RPBE//r²SCAN+rVV10 run on pristine (100) surface of TiN, reaction Hf(NMe2)4 → C8H23HfN4* + H* (by C-H scission, on the surface's metal atoms; Hf(NMe2)4 = tetrakis(dimethylamido)hafnium), simulation cell cross-section 1.16 nm² (remark: r2SCAN+rVV10 missed its lab check on barriers; crowded by its periodic images) finished: activation energy Ea referenced to the adsorbed state = 1.19 eV, ETS − E(separated reactants) = 1.87 eV
DFT (r2SCAN) run on substitutional N at the O site in a-InGaZnO with In:Ga:Zn = 3:1:1, on O site, pre-defect bond distances to Zn/In/In = 1.91/2.02/2.03 Å, EC − EF = 0, w.r.t. ½N2 and ½O2 (remark: a learned potential made the glass; not checked against measurements, and a related check on crystals missed; one site in one model) finished: E_f (q = +1) = 5.02 eV, E_f (q = -1) = 4.46 eV
r²SCAN+rVV10 run on antipolar orthorhombic (Pbca) HfO2 with Ba on 3.12% of the cation sites and compensating vacancies on 1.56% of the O sites, clamped to the polar phase's (001) plane at -2% biaxial strain, in its own lowest orientation, one quasi-random Hf31BaO63 cell finished: ECN(Ba) = 7.2, mean bond length at Ba sites = 2.617 Å, ECN(Hf) = 6.7, mean bond length at Hf sites = 2.129 Å, ECN(O) = 3.3, mean bond length at O sites = 2.128 Å
r²SCAN ΔSCF on r²SCAN+rVV10 geometries run on α-cristobalite SiO2(101) slab with single (Q3) silanols at a coverage of 4.9 nm⁻², Si atom (in C4H11NSi; bonded to H and N, and to O of the surface) of the adsorbed product of the step O-SiH2(NEt2)* + H → O-SiH(NEt2)* + H2 (earlier: SiH2(NEt2)2 binds at O-H and loses NEt2 as HNEt2), surface concentration Γ = 0.61 nm⁻² (remark: its lab check passed, but had no case like this; the product may have lower forms) finished: Si 2p3/2 BE (vs. E_vac of the adsorbate-free surface, one-point calibration to experiment) = 107.06 eV, Si 2p3/2 binding energy shift relative to the substrate peak = -1.58 eV, initial-state Si 2p3/2 chemical shift referenced to the substrate signal = -1.00 eV, final-state (screening) contribution to the Si 2p3/2 binding energy shift from the substrate line = -0.58 eV
ωB97M-V//ωB97X-D3(BJ) run on gas-phase release of a singly charged bromine cation from ReBr3⁺ to form ReBr2 (remark: not checked against measurements) finished: 0 K dissociation energy = 6.25 eV
HSE06 on r²SCAN geometries run on a-InGaZnO4 (low density, 5.53 g/cc), Ga atom (bonded to 4 O; 3.46 Å from the defect) at an O vacancy holding one H (charge +1; as H on metal; the missing O was bonded to 2 In and 1 Zn; nearest metals In at 1.9 Å, In at 2.0 Å, In at 3.2 Å, Zn at 3.4 Å and In at 3.4 Å) (remark: such values missed their lab check; a learned potential made the glass; includes a lasting rearrangement of the glass) finished: gallium-71 quadrupolar coupling C_Q = -16.1 MHz
PBE0-D3(BJ)//ωB97X-D3(BJ) run on O⁻ + PH⁺ ion-pair channel of gas-phase P(O)H under electron impact (remark: not checked against measurements) finished: 0 K thermochemical limit for the reaction = 14.46 eV
HSE06 on r²SCAN geometries run on amorphous indium zinc oxide with an atomic In:Zn ratio of 1:3, O atom (bonded to 4 Zn at 1.91 to 2.00 Å), melt-quench model no. 1, without defects (remark: such values missed their lab check; a learned potential made the glass) finished: C_Q(¹⁷O) = 1.90 MHz
transition-state theory on optB88-vdW//r²SCAN+rVV10 run on clean (0001) surface of ruthenium, tetrakis(dimethylamido)hafnium adsorbed on a full inhibitor layer of methanethiol (bound by MeSH → CH3S* + ½ H2; 6.3 per nm²), less one molecule per cell,, 10 Pa gas pressure, 1.57 nm² cell (remark: not checked against measurements; the inhibitors move aside, over an unknown barrier; with estimated vibrations) finished: lg θeq for molecular adsorption at 250 °C, with no reactions considered = -13.4
HSE06 + Boltzmann transport with a constant mean free path run on LuPt2B (space group P6_222, hexagonal), at the r2SCAN equilibrium geometry (remark: not checked against measurements) finished: orbital magnetoresistance with the field perpendicular to the current (three-axis average, field × mean free path = 100 T nm) = 2.6 %, orbital magnetoresistance with the field perpendicular to the current (three-axis average, field × mean free path = 1000 T nm) = 110 %, longitudinal orbital magnetoresistance Δρ/ρ at Bℓ = 100 T nm, averaged over three axes = 0.71 %, longitudinal orbital magnetoresistance Δρ/ρ at Bℓ = 1000 T nm, averaged over three axes = 15 %
r²SCAN-D4/SMD//B3LYP-D4 with 12 explicit outer waters run on [Pd(H2O)4]²⁺ + C2H7NO = [Pd(C2H7NO)(H2O)2]²⁺ + 2 H2O (aqueous), ligand, in any protonation state: ethanolamine (remark: the same calculation in ωB97M-V/SMD missed its lab check; the method's mean absolute error on like measurements is 1.9 log units; a structure keeps a stray imaginary mode) finished: lg K for complex formation at 25 °C = 10.9
r²SCAN+rVV10 run on Gd-doped monoclinic ZrO2 (P21/c) with Gd on 12.5% of cation sites and charge-compensating vacancies on 3.12% of O sites, epitaxial constraint: polar phase (111), biaxial strain +2%, orientation of lowest energy for this phase, 1 SQS, Zr28Gd4O62 (remark: not checked against measurements) finished: mean strain-clamped static permittivity, electronic plus ionic = 20.8, static permittivity normal to the film at fixed strain, with its long axis at about 55° to the film's normal, its twofold axis at about 55° to the film's normal and the normal within its obtuse angle = 21.1, average ion-clamped dielectric constant ε∞ = 4.86, ε_min^S (static, smallest principal value) = 18.2, intermediate principal value of the clamped static dielectric tensor = 21.3, maximum principal value of the clamped static dielectric tensor (constant strain) = 22.8
r²SCAN-D4//ωB97X-D3(BJ) run on ionizing electron collision that splits a free GaO molecule to give O + Ga⁺ + 2e (remark: not checked against measurements) finished: 0 K thermochemical limit for the reaction = 10.52 eV
r²SCAN+rVV10 run on one Li atom on free-standing monolayer 1H-WS2 with two neighbouring S vacancies in the upper face (remark: not checked against measurements) finished: out-of-plane diffusion barrier across the sheet from the top side, from the landing site = 5.33 eV, Eb(bottom→top) through the sheet, referenced to the landing site = 5.23 eV
LAK ΔSCF on r²SCAN geometries run on amorphous mixed oxide of indium, gallium and zinc in the atomic proportions 1:2:1, Ga atom (neighbours O at 1.84, 1.86, 1.97 and 2.06 Å; H at 1.66 Å; nearest metal In at 3.20 Å; 1.66 Å from the defect) at an O vacancy holding one H (charge -1; as H on metal; the missing O was bonded to 1 In, 2 Ga and 1 Zn; nearest metals Ga at 1.8 Å, In at 2.0 Å, In at 2.2 Å, Zn at 2.5 Å and In at 3.2 Å) (remark: not checked against measurements; a learned potential made the glass; the structure isn't a minimum in HSE06; metals trap two of the electrons, and in HSE06 such forms are almost never as stable as charge +1; without the cell's charged background, about 0.2 eV higher per unit of positive charge) finished: EB(Ga 2p) − ⟨EB(Ga 2p, defect-free film)⟩ = -0.36 eV
DD-PBE0 on r²SCAN+rVV10 geometries run on a (001) superlattice of perovskite SrTiO3 and LaAlO3, 3 and 1 cation planes in turn, stress-free, space group P4bm (remark: not checked against measurements) finished: computed VBM–CBM gap = 3.45 eV